Calculated properties

Q: What does r²SCAN give for a (100)-oriented LaTaGe surface [P4/nmm] (t_film = 10.1 Å)?
A: The surface energy γ is 1.56 J/m2.

Q: What does GGA-PBEsol give for Ta₄GaC₃ [P6₃/mmc]?
A: The density of states N(E) averaged over approximately EF ± 0.4 eV is 0.294 states/eV per atom, the G_Hill is 160.1 GPa, the Young's modulus (Voigt–Reuss–Hill average) is 397.3 GPa, the C11 is 470.8 GPa, the C12 is 163.5 GPa and the C13 is 162.2 GPa.

Q: What does GGA-PBEsol give for a Li substitutional on Cu (site 1 of 2) in BaCu₃O₄ [Cmmm] (dopant: Li, 8.33%) (remark: doubtful: the moment doesn't fit the electron count, so bands are partly filled on this k-mesh)?
A: The density of states N(E) averaged over approximately EF ± 0.4 eV is 0.318 states/eV per atom, the spin polarisation in the vicinity of the Fermi level is 11.52 %, the total spin moment per cell is 2.67 Bohr magnetons and the maximum atom-resolved spin moment is 0.262 Bohr magnetons.

Task: estimate the HSE result for a (100)-oriented MgCu₂SiSe₄ surface [I-42m] (t_film = 14.2 Å).
Answer: electron affinity (EA) 4.70 eV

Task: estimate the HSE result for LiAgLu₂Te₄ [P2/m].
Answer: ΔH_mix relative to LiLuTe₂ (P-3m1) and AgLuTe₂ (P-3m1) 1.198 meV atom⁻¹

Task: estimate the GGA-PBEsol result for HfFe₅ [F-43m].
Answer: length of lattice vector a 6.695 Å

Q: What does HSE give for neutral Zn on the Sr site in SrZn₂InGa [I4mm] (vs. pure elements, 25 atoms/cell) (remark: doubtful: it includes the strain energy of another functional's geometry)?
A: The E_f is 2.82 eV.

Task: estimate the HSE result for a (001)-oriented Ca₃InN₃ surface [Cmcm] (t_film = 5.0 Å).
Answer: surface energy γ 0.60 J/m2

Q: What does HSE give for an Au substitutional on Co in CoPd₂Al₃ [P4/mmm] (1/4 substitution) (remark: doubtful)?
A: The total spin moment per cell is 4.864 Bohr magnetons.

Q: What does r²SCAN give for AuCrTe₂ [R-3m]?
A: The density of states N(E) averaged over approximately EF ± 0.2 eV is 0.093 states/eV per atom, the spin polarisation in the vicinity of the Fermi level is 85.52 % and the maximum atom-resolved spin moment is 3.251 Bohr magnetons.

Task: estimate the r2SCAN+D3(BJ)-ATM result for a Sc substitutional on Ti in TiSn₂S₂Se₄ [P-3m1] (1/4 substitution) (remark: doubtful).
Answer: substitutional energy -0.80 eV

Q: What does r2SCAN+D3(BJ) give for In₃NAsSb [Cm]?
A: The density of states N(E) averaged over approximately EF ± 0.4 eV is 0.106 states/eV per atom.